PbUV2O9 (P21/c): theory against experiment

Density: calculated: DFT-r2SCAN 5.81 g/cm³ | lab: 5.82 g/cm³